DFT results

At the HSE06 level, Sr2CoWO6 (space group Fm-3m) shows a net spin moment of 0.30 Bohr magnetons per atom.